{"formula": "InGaZnO₄ (amorphous)", "case": "Zn atom (bonded to 4 O; 2.30 Å from the defect) at an O vacancy holding one H (charge -1; as H on metal; the missing O was bonded to 2 Ga and 1 Zn; nearest metals In at 2.0 Å, In at 2.1 Å, In at 2.4 Å, Ga at 2.8 Å and Ga at 3.5 Å)", "xc": "LAK on r2SCAN geometries", "remark": "such values missed their lab check; a learned potential made the glass; it may ionize in a larger cell; metals trap two of the electrons, and in HSE06 such forms are almost never as stable as charge +1", "C_Q (e²qQ/h) of ⁶⁷Zn [MHz]": 17.5}